Calculated properties

Calculations on Ba3AlSb2O9 (P-3m1) with r2SCAN yield an optical dielectric constant (real part, 633 nm) of 3.2 and an imaginary part of the dielectric function at 633 nm of 2.1. Calculations on Ti3TaGe2C2 (P3m1) with r2SCAN yield an optical dielectric constant (real part, 633 nm) of 1.6 and an imaginary part of the dielectric function at 633 nm of 17. Calculations on Pu2AsS (R-3m) with r2SCAN yield an optical dielectric constant (real part, 633 nm) of 2.4 and an imaginary part of the dielectric function at 633 nm of 8.5. With r2SCAN, we obtain for Zn7In (Fm-3m) an optical dielectric constant (real part, 633 nm) of -31 and an imaginary part of the dielectric function at 633 nm of 3.9. With r2SCAN, we obtain for La4Pd12Cu (Im-3m) an optical dielectric constant (real part, 633 nm) of 13 and an imaginary part of the dielectric function at 633 nm of 16. With r2SCAN, we obtain for Ca4Ag2N (I41/amd) an optical dielectric constant (real part, 633 nm) of 5.5 and an imaginary part of the dielectric function at 633 nm of 9.6. With r2SCAN, we obtain for Li2PaPt2 (R-3m) an optical dielectric constant (real part, 633 nm) of 3.2 and an imaginary part of the dielectric function at 633 nm of 17. Calculations on YNiRh2B (P4/mmm) with r2SCAN yield an optical dielectric constant (real part, 633 nm) of 4.7 and an imaginary part of the dielectric function at 633 nm of 37. With r2SCAN, we obtain for AuGeSi (Pmm2) an optical dielectric constant (real part, 633 nm) of 5.5 and an imaginary part of the dielectric function at 633 nm of 11. With r2SCAN, we obtain for Sc4SnAsTe2 (P2/m) an optical dielectric constant (real part, 633 nm) of 5.3 and an imaginary part of the dielectric function at 633 nm of 11. Calculations on BaAg2Cl6 (Immm) with r2SCAN+rVV10 yield an optical dielectric constant (real part, 633 nm) of 1.7 and an imaginary part of the dielectric function at 633 nm of 1.4. Calculations on SrPtZn (P4/nmm) with r2SCAN yield an optical dielectric constant (real part, 633 nm) of -4.2 and an imaginary part of the dielectric function at 633 nm of 23.